{"formula": "orthorhombic PdIrZr4", "sg": "Cmmm", "xc": "DFT-r2SCAN", "bulk modulus B [GPa]": 143}
{"formula": "Sr7Ir4O19", "sg": "P-1", "xc": "DFT-r2SCAN", "bulk modulus B [GPa]": 108}
{"formula": "monoclinic CaLaO4", "sg": "Cm", "xc": "DFT-r2SCAN", "bulk modulus B [GPa]": 68}
{"formula": "triclinic FeCr2Ti3P6O24", "sg": "P1", "xc": "r²SCAN+U", "bulk modulus B [GPa]": 123}
{"formula": "monoclinic Al3V2", "sg": "C2/m", "xc": "DFT-r2SCAN", "bulk modulus B [GPa]": 140}
{"formula": "tetragonal PtRb3H5", "sg": "P4/mbm", "xc": "DFT-r2SCAN", "bulk modulus B [GPa]": 17}
{"formula": "orthorhombic copper gallium sulfide (CuGaS2)", "sg": "Pmn21", "xc": "DFT-r2SCAN", "bulk modulus B [GPa]": 78, "experiment": "CuGaS2 (gallite, I-42d): bulk modulus = 96 GPa (isothermal, static compression)"}
{"formula": "cubic RuTiBa2O6", "sg": "Fm-3m", "xc": "DFT-r2SCAN", "bulk modulus B [GPa]": 184}
{"formula": "Mg7Pd2Zn2", "sg": "C2/m", "xc": "DFT-r2SCAN", "bulk modulus B [GPa]": 65}
{"formula": "orthorhombic Bi3PtBa", "sg": "Pmn21", "xc": "r²SCAN+rVV10", "bulk modulus B [GPa]": 57}
{"formula": "Sc3Ag2Zn4", "sg": "C2/m", "xc": "DFT-r2SCAN", "bulk modulus B [GPa]": 86}
{"formula": "tetragonal PtPdRhRu", "sg": "P4mm", "xc": "DFT-r2SCAN", "bulk modulus B [GPa]": 259}